DFT results

* a free-standing (100) film of 5 cation layers cut from polar orthorhombic (Pca21) ZrO2, polar axis c, bare: one-shot HSE06 on r²SCAN+rVV10 orbitals and geometries (remark: this method missed its lab check; it may have no barrier to the lower form; only metastable; the k-mesh can miss a band edge) ionization energy from the bulk VBM averaged over both surfaces 8.52 eV
* single Cl-for-O substitution in an amorphous oxide with cation composition In:Ga:Zn = 1:2:1, host O site with Zn/In/Ga/In neighbours originally at 1.99/2.16/2.18/2.23 Å, E_F at CB minimum, w.r.t. ½Cl2 and ½O2: HSE06 (relaxed in HSE06) (remark: a learned potential made the glass; not checked against measurements; one site in one model; includes a lasting rearrangement of the glass) E^f (q = -1) 2.08 eV
* amorphous indium gallium zinc oxide with an atomic ratio of In:Ga:Zn = 1:1:2, Zn atom (bonded to 4 O at 1.95 to 2.03 Å), defect-free, melt-quenched sample 4: HSE06 on r²SCAN geometries (remark: such values missed their lab check; a learned potential made the glass) electric quadrupole interaction constant C_Q(⁶⁷Zn) 12.7 MHz
* antiperovskite La3AlC, relaxed using the r2SCAN functional: r²SCAN + SOC + Boltzmann transport with a constant relaxation time (remark: the same calculation in r2SCAN missed its lab check on Hall coefficients for a constant mean free path) weak-field ordinary Hall coefficient at 295 K 10.4 ×10⁻¹⁰ m³/C
* OH adsorbed on a bare GaN(10-10) slab, undissociated, 1.01 molecules/nm²: HSE06-D3//r²SCAN+rVV10 (remark: not checked against measurements) energy of adsorption, negative when adsorption is favorable -2.77 eV
* HfCl4 on non-crystalline SiO2 with 2.1 O–SiMe3 and 2.1 OH per nm², undissociated, 0.69 molecules/nm²: RPA+rSE@PBEsol//r²SCAN+rVV10 (remark: not checked against measurements; distant slab atoms move, so it may depend on the cell's size; one small patch, and a learned potential made the glass; the surface is metastable, as it has a lower form) energy of adsorption, negative when adsorption is favorable -1.46 eV
* amorphous Al2O3 with 7.2 OH per nm², reaction O-H* + Ru(EtCp)2 → O-Ru(EtCp)* + EtCpH (Ru(EtCp)2 = bis(ethylcyclopentadienyl)ruthenium) at a full inhibitor layer of (dimethylamino)trimethylsilane (bound by SiMe3(NMe2) + H* → SiC3H9* + C2H7N; 2.7 per nm²), 1.11 nm² cell: ωB97M-V//r²SCAN+rVV10 (remark: not checked against measurements; one patch of a glass that a learned potential made; the slab has a lower form) ΔE_rxn (separated reactants → separated products) 1.85 eV
* bare TiO2 anatase (101), etch step *TiCl + HCl(g) → *TiCl-Cl + H (on 1 O) (HCl splitting its H-Cl bond; once the site has reacted with 1 HCl), A = 1.16 nm² per surface cell: HSE06-D3(BJ)//r²SCAN+rVV10 (remark: not checked against measurements; a higher saddle may lie on the way; the saddle covers only a later part of the step) barrier height measured from the adsorbed state 0.18 eV, transition-state energy relative to the separated reactants -0.55 eV
* elementary step CCH2CH2CHCCH2CHC* + O* → CCH2CH2CCCH2CHC* + OH* on Ir(211): optB88-vdW//rev-vdW-DF2 (remark: not checked against measurements) reaction energy relative to isolated adsorbed species, without coadsorbate interactions -0.31 eV
* cubic Mo in Im-3m, #229, relaxed [111] tensile loading at a fixed hydrostatic pressure of 4 GPa, with the pressurized crystal as the stress and strain reference: r²SCAN true axial stress σ_t under 15% tensile strain 26.3 GPa, true axial stress σ_t under 17.5% tensile strain 29.3 GPa, true axial stress σ_t under 20% tensile strain 31.7 GPa, true axial stress σ_t under 22.5% tensile strain 33.5 GPa, true axial stress σ_t under 25% tensile strain 33.9 GPa, true axial stress σ_t under 27.5% tensile strain 33.0 GPa
* Sr3Hf2O7 in Cmc21: DFT-LDA (remark: not checked against measurements) static ε_r (at 0 K) 23
* planar-constrained hexagonal h-Al0.75Sc0.25N with 2.08% of the cations replaced by Lu, 0 GPa, Al35Sc12LuN48 quasirandom supercell, single configuration: DFT-LDA (remark: not checked against measurements) total energy relative to the wurtzite structure 67.4 meV per formula unit
* magnesium–ruthenium neutral-atom pair in isolation, lowest electronic state found, head-on collision, vs. center-of-mass energy: scalar-relativistic CCSD(T) (remark: not checked against measurements) distance of closest approach r_0 at E = 3 eV 1.761 Å, distance of closest approach r_0 at E = 10 eV 1.506 Å, distance of closest approach r_0 at E = 30 eV 1.249 Å, distance of closest approach r_0 at E = 100 eV 0.979 Å, distance of closest approach r_0 at E = 300 eV 0.731 Å, distance of closest approach r_0 at E = 3000 eV 0.3347 Å
* SiHF3 on Si-terminated RhSi(011) in the MnP structure, indexed with b < a < c: detailed balance with unit sticking on optB88-vdW//rev-vdW-DF2 (remark: the same calculation in rev-vdW-DF2 missed its lab check on binding energies) log10 of the rate constant for desorption in s⁻¹ at 200 °C 12.2, log10 of the rate constant for desorption in s⁻¹ at 300 °C 12.6, log10 of the rate constant for desorption in s⁻¹ at 400 °C 12.8
* Al2SiO5-on-GaN heterostructure with (0001) substrate orientation, Si atom (bonded to 4 O at 1.56 to 1.68 Å; 4.7 Å into the amorphous Al2SiO5 from the interface at the Ga face (0001) of GaN) in a stack: r²SCAN ΔSCF on HSE06 geometries (remark: atoms' shifts narrowly missed their lab check; one small model of the interface; the frozen core made Si's shifts 12% too large in test molecules) Si 2p core-electron binding energy shift (ΔCEBE), with the a-Al2SiO5 interior average set to zero -0.43 eV
* a free-standing (110) film of 6 cation layers cut from tetragonal (P42/nmc) HfO2, indexed on a 3.6 × 3.6 × 5.2 Å cell, with 1 × (O added as a peroxide) on each face per 26 Å² cell: HSE06 on r²SCAN+rVV10 geometries (remark: this method missed its lab check; it may have no barrier to the lower form; only metastable; the k-mesh can miss a band edge) ionization energy from the bulk VBM averaged over both surfaces 8.75 eV
* intermediate state in In-O bond cleavage by HF(aq) in In2O3 modeled as the cluster In(OH)2(H2O)-OIn(OH)2(H2O), 3 further explicit waters, etchant at 1 mol/L, a path on which the metal first binds the new group; at this point: with the bond whole and a new group other than water on the metal: ωB97M-V/SMD//B3LYP-D4 Wiberg bond index of the In–O bond to the leaving group 0.32, IAO partial charge of the central In 1.59 e, partial charge on the leaving oxygen from intrinsic atomic orbital analysis -0.91 e, In–F Wiberg index for the newly created bond 0.42
* Co(0001) (clean surface), surface Co atom (bonded to 9 Co, and to Mo of the adsorbate; 0.2 Å below the adsorbate-free surface's top heavy atom) beside reacted MoCl5 (split into Cl4Mo (on Co) and Cl (on Co)), coverage = 1.19/nm2: RPBE ΔSCF on r²SCAN+rVV10 geometries (remark: its lab check passed, but had no case like this; other products may be lower; about the mean of a spin-split line) Co 2p3/2 relative binding energy (substrate line set to zero) 0.24 eV
* amorphous indium gallium zinc oxide with an atomic ratio of In:Ga:Zn = 2:1:1, O atom (neighbours Zn at 1.86 Å (which has 3 O), In at 2.19 Å (5 O), In at 2.28 Å (5 O), In at 2.47 Å (6 O); 3.86 Å from the defect) at an O vacancy (charge 0; the missing O was bonded to 3 In and 1 Ga; nearest metals In at 1.5 Å, In at 1.9 Å, Ga at 2.4 Å, In at 2.8 Å and Zn at 3.2 Å): LAK on r²SCAN geometries (remark: such values missed their lab check; a learned potential made the glass; includes a lasting rearrangement of the glass) nuclear quadrupole coupling constant C_Q of ¹⁷O -1.83 MHz, electric-field-gradient (EFG) asymmetry η 0.76
* amorphous indium gallium zinc oxide with an atomic ratio of In:Ga:Zn = 2:3:1, In atom (neighbours O at 2.07, 2.09, 2.10, 2.14 and 2.39 Å; nearest metal Ga at 3.28 Å; 5.76 Å from the defect) at an O vacancy (charge +1; the missing O was bonded to 2 Ga and 1 Zn; nearest metals Ga at 1.8 Å, Zn at 2.1 Å, Ga at 2.2 Å, Zn at 2.8 Å and Ga at 3.2 Å): HSE06 on r²SCAN geometries (remark: a learned potential made the glass; it may ionize in a larger cell; this form is never the stable one in HSE06) spin-up minus spin-down s-electron count in the atomic PAW sphere 0.002 electrons, p-orbital spin population in the atom's PAW sphere 0.001 electrons, on-site d spin population (PAW sphere) 0.000 electrons
* the gas-phase dissociation Se(NHMe)2 → Se(NHMe) + NHMe: r²SCAN-D4//ωB97X-D3(BJ) (remark: not checked against measurements) bond strength (BDE, 0 K) 1.88 eV
* bare W(110) slab, (cyclopentadienyl)tris(dimethylamido)hafnium adsorbed on a full inhibitor layer of bis(dimethylamino)dimethylsilane (bound by SiMe2(NMe2)2 → SiC4H12N* + C2H6N*; 1.3 per nm²), surface cell area 1.48 nm², p = 10 Pa: transition-state theory on rev-vdW-DF2//r²SCAN+rVV10 (remark: not checked against measurements; with estimated vibrations) log10(θ) at adsorption-desorption equilibrium for the intact molecule, 250 °C, reactions ignored -10.2
* La-doped tetragonal (P42/nmc) ZrO2 with La on 12.5% of cation sites and compensating vacancies on 3.12% of O sites, 0 GPa, Zr28La4O62 quasirandom supercell, single configuration: GGA-PBEsol (remark: the same calculation in r2SCAN+rVV10 missed its lab check) ⟨ε^S⟩, static relative permittivity 42.4, minimum principal static dielectric constant (clamped, constant strain) 27.3, second-largest principal static permittivity at constant strain 39.1, greatest principal value of the static relative permittivity tensor at zero strain change 60.7
* monoclinic HfZrO4 in Pc, #7, F–vacancy defect pair (F_O–V_O), polar orthorhombic phase, Hf and Zr in alternate (001) planes, charge 0, spin 1/2, on the O site with 2 Hf and 1 Zr at a mean 2.11 Å and the O site with 2 Hf and 2 Zr at a mean 2.19 Å, about C1 symmetry, nucleus: Zr with 6 O at 2.05 to 2.27 Å, 3.53 Å from the atom with the most spin: HSE Voronoi spin population of the atom 0.133 electrons, site-projected net spin of s character (PAW sphere) 0.013 electrons, p-orbital spin population in the atom's PAW sphere 0.002 electrons, integrated d spin density inside the atomic PAW sphere 0.073 electrons